DFT results

formula & space group & case & functional & remark & result \\
\hline
C$_2$GeSi & P$\bar{6}$m2 & +1.5% biaxial strain in (0001), no Poisson relaxation & MACE-MPA-0+D3(BJ) (machine-learned potential) & doubtful: it relaxed to a cell whose proportions differ from the given one's by over 8% & energy relative to the unstrained cell 10.39 meV/atom; mean in-plane stress, positive in tension 6.846 GPa \\
Mg$_3$S$_4$Zn & R$\bar{3}$m & - & rev-vdW-DF2 & - & volume 17.7 Å³ per atom \\
Sb2Se & I41/amd & - & PET-OMAD-S (machine-learned potential) & - & shear modulus (Hill average) 23.43 GPa; Young's modulus (Hill average) 61.51 GPa; elastic constant C11 68.60 GPa; elastic constant C12 38.37 GPa; elastic constant C13 47.08 GPa; elastic constant C33 107.7 GPa \\
TiCo2Al & P4/mmm & -1% biaxial strain in the (001) plane & GGA-PBE & - & lattice constant a 2.916 Å; lattice constant c 5.817 Å; density 6.469 g/cm³; mean distance to the nearest neighbour 2.522 Å; shortest distance from Al to its first shell of neighbours 2.526 Å; longest distance from Al to its first shell of neighbours 2.526 Å \\
AsBrMg$_2$ & R3m & under 6 GPa pressure & vdW-DF-cx & - & volume 24.6 Å³ per atom \\
CoNiSi$_6$Ti & P3m1 & -2% uniaxial deformation along [1$\bar{1}$00] & GGA-PBEsol & - & energy relative to the unstrained cell 2.514 meV/atom; uniaxial stress, positive in tension -3.198 GPa \\
AlSc$_2$Zn & P4/mmm & - & SevenNet-l3i5 (machine-learned potential) & - & formation energy -0.45 eV per atom \\
HfSi$_4$Ti$_3$ & P2$_1$/m & P21/m-ordered, unlike-pair fraction 30% & MS2 & doubtful: it includes the strain energy of another functional's geometry & formation energy -0.69 eV per atom \\